Calculated properties

P-3m1 Nd2O2S(0001) on Fm-3m Rb2SnCl6(111) was studied in r2SCAN+rVV10, where its work of separation equals 0.463 J/m^2, its shortest interfacial contact distance equals 2.75 angstrom and its interfacial dipole equals 0.522 eV.
Pm-3m ScRh3(100) on Pnnm FeAs2(101), fit 2 was studied in r2SCAN+rVV10 (remark: this method failed a lab check: work of separation), where its work of separation equals 3.72 J/m^2.